Simulation summary

According to HSE06, Rb₈Na₃InAl₄F₂₄ (Pm3̄m) has a theoretical E_g (with SOC) of 5.10 eV.
According to r2SCAN+rVV10, SrBiGe(OH)Se3 (C2/m) has a theoretical smallest direct bandgap minus fundamental bandgap of an isolated layer of 0.19 eV, an ionisation energy of a free-standing layer of 1.52 eV, a vacuum level offset ΔE_vac between the two sides of an isolated layer of 0.00 eV, a theoretical bandgap difference ΔE_g (isolated layer minus bulk crystal) of -0.23 eV and a total magnetic moment per area of an isolated single layer of 0 μB per nm².
At the HSE06 level, GeC₁₁F₂₄ (P1) shows a theoretical electronic band gap of 2.76 eV.
According to r2SCAN+rVV10, Cs₂Mg₁₅H₃₂ (C2/m) has an area-weighted mean surface energy from the Wulff construction of 0.28 J m-2, a percentage of total facet area from the dominant form in the equilibrium morphology of 64 %, a degree of flatness of the equilibrium particle shape of 3.19, an elongation of the Wulff polyhedron of 1.06, a Wulff shape sphericity Ψ of 0.70 and an E_f of a 5 nm nanoparticle of -0.233 eV per atom.
At the HSE06 level, LiNiVO₄ (P4₁22) shows a theoretical minimum direct band gap of 3.99 eV.
At the r²SCAN level, BiAsO4 (P21/m) shows an area-weighted mean surface energy from the Wulff construction of 0.45 J m-2, a percentage of total facet area from the dominant form in the equilibrium morphology of 32 %, a degree of flatness of the equilibrium particle shape of 1.21, an elongation of the Wulff polyhedron of 1.27, a Wulff shape sphericity Ψ of 0.85 and an E_f of a 5 nm nanoparticle of -1.362 eV per atom.
According to r²SCAN, the orthorhombic ZnTa₂O₆(001) surface has a surface formation energy of 1.28 J m-2.
According to r²SCAN, ordered Hf₀.₅Zr₀.₅O₂ (P2₁/c) has a total magnetic moment per atom of 0.00 μB per atom.
At the DD-r2SCANH with spin-orbit coupling level, Cd₆Te₅S (P3m1) shows a theoretical electronic band gap of 1.17 eV.
According to HSE06, K₂TaNbO₆ (P4/mmm) has a total magnetic moment per atom of 0.00 μB per atom.
At the r2SCAN+rVV10 level, TeO₂ (C2/c) shows a density of 5.77 g/cc and a cohesive energy E_c of 3.84 eV per atom. Experimentally, TeO2 (P41212) has a cohesive energy of 3.57 eV per atom (heats of formation). Experimentally, TeO2 (tetragonal, P41212) has a density of 6.018 g/cm³ (298 K, X-ray density).
At the PBEsol level, Pd₁₁Se₁₀ (P4/mmm) shows a density of 8.40 g/cc, a decomposition energy ΔE_d (compound minus competing phases) of 28 meV/atom and a D(E_F) of 0.54 per eV per atom.
At the r²SCAN level, MgCuGaSn₃As₆ (P2₁) shows an atomic volume of 25.9 Å³ per atom.
According to the study of a defect in DD-RSH-CAM (with r2SCAN+rVV10's lattice and size correction), interstitial H (Hᵢ) in LiAsO₃ (Pnna) has an E_C − E_D of interstitial hydrogen (DD-RSH-CAM) of 1.67 eV, an E_A − E_VBM of the defect (DD-RSH-CAM) of 4.86 eV, a DD-RSH-CAM energy separation between the deepest defect level and the nearer of the VBM and CBM of 1.67 eV and a DD-RSH-CAM defect formation energy of the +1 hydrogen interstitial at the valence band edge (relative to gaseous H₂) of -3.39 eV.
According to r2SCAN+D4, the Ge₂Si₅H₂(100) surface (Cmcm) has an E_vac − E_VBM of 4.58 eV.
According to r²SCAN, Cs5Ge3 (P1) has an atomic volume of 62.3 Å³ per atom.
At the r2SCAN+rVV10 level, BeAu₂O₃(OH)F (P2₁/m) shows an E_f of -1.16 eV per atom.
According to r²SCAN, MoSeCl (F4̄3m) has an atomic volume of 20.9 Å³ per atom.
At the r2SCAN+U level, triple perovskite Ba₃CoTa₂O₉ shows an atomic volume of 13.7 Å³ per atom.
According to r²SCAN, K₂CuBi (Cmcm) has a theoretical minimum direct band gap of 1.29 eV.
According to r²SCAN, Mg₁₆Hf₁₅CrB₆₄ (P6/mmm) has an atomic volume of 9.8 Å³ per atom.
According to r2SCAN+rVV10, MgS (F-43m) has a density of 2.08 g/cc, a decomposition energy ΔE_d (compound minus competing phases) of 58 meV/atom and a cohesive energy E_c of 4.09 eV per atom. Measurements on MgS (Fm-3m) find a cohesive energy of 185 kcal/mol (six-coordinate structure). Measurements on MgS (cubic, Fm-3m) find a density of 2.68 g/cm³ (298 K).
According to HSEsol, SrGa₂S₄ (Fddd) has an E_f of -1.35 eV per atom.
At the rev-vdW-DF2 level, CaSnF₆ (P3̄1c) shows an E_f of -3.15 eV per atom.